Simulation summary

r2SCAN run on Ru [P63/mmc], ordered alloy with Li on 1 of 16 Ru sites, neutral Ru15Li cell of symmetry P-6m2, in tension along [0001], other stresses relaxed (remark: run without spin, though a magnetic state lies lower at the highest stress) finished: d(Ru–Ru) (most elongated Ru–Ru bond, tensile strain ε = 0%) = 2.637 Å, d(Ru–Ru) (most elongated Ru–Ru bond, tensile strain ε = 1%) = 2.654 Å, d(Ru–Ru) (most elongated Ru–Ru bond, tensile strain ε = 2.5%) = 2.681 Å, d(Ru–Ru) (most elongated Ru–Ru bond, tensile strain ε = 5%) = 2.736 Å, d(Ru–Ru) (most elongated Ru–Ru bond, tensile strain ε = 7.5%) = 2.825 Å, d(Ru–Ru) (most elongated Ru–Ru bond, tensile strain ε = 10%) = 2.939 Å